formula  case  theory  shortest bond length In-P [Å]  longest bond length In-P [Å]  bond length In-N (to the adsorbate) [Å]
bare InP(110)  surface In atom (bonded to 3 P, and to N of the adsorbate; 0.4 Å below the adsorbate-free surface's top heavy atom) beside intact adsorbed pyridine, coverage 0.68 per nm²  r2SCAN+rVV10  2.54  2.55  2.31